Computed values

* ZnGa15 [P-6m2]: r2SCAN meta-GGA (ρλ)_max (worst transport axis) 8.83 ×10⁻¹⁶ Ω m²
* intermetallic CaIr2Al2 [P4/mbm]: r2SCAN meta-GGA (ρλ)_max (worst transport axis) 17.5 ×10⁻¹⁶ Ω m²
* intermetallic Cu8Ag [Immm]: r2SCAN meta-GGA (ρλ)_max (worst transport axis) 8.20 ×10⁻¹⁶ Ω m²
* Cu2MgAlTe4 [I-42m]: r2SCAN+rVV10 (ρλ)_max (worst transport axis) 31.5 ×10⁻¹⁶ Ω m²
* calcium nickel germanide (CaNiGe) [P21/c]: r2SCAN meta-GGA (ρλ)_max (worst transport axis) 52.4 ×10⁻¹⁶ Ω m²
* intermetallic Ta2Be [I4/mcm]: r2SCAN meta-GGA (ρλ)_max (worst transport axis) 14.6 ×10⁻¹⁶ Ω m²
* europium zinc antimonide (EuZnSb2) [P4/nmm]: r2SCAN+rVV10 (ρλ)_max (worst transport axis) 293 ×10⁻¹⁶ Ω m²
* intermetallic TiCu [P4mm]: r2SCAN meta-GGA (ρλ)_max (worst transport axis) 42.2 ×10⁻¹⁶ Ω m²
* intermetallic Ca5Mg2Ga [Pbam]: r2SCAN meta-GGA (ρλ)_max (worst transport axis) 28.3 ×10⁻¹⁶ Ω m²
* intermetallic CrRh12Ir3 [P4/mmm]: r2SCAN meta-GGA (ρλ)_max (worst transport axis) 7.18 ×10⁻¹⁶ Ω m², current spin polarisation P 33 %
* intermetallic Nb3Ir2Pd [P4/mmm]: r2SCAN meta-GGA (ρλ)_max (worst transport axis) 12.2 ×10⁻¹⁶ Ω m²
* strontium cobalt copper nitride (Sr2CoCuN) [P4/mmm]: r2SCAN meta-GGA (ρλ)_max (worst transport axis) 25.6 ×10⁻¹⁶ Ω m²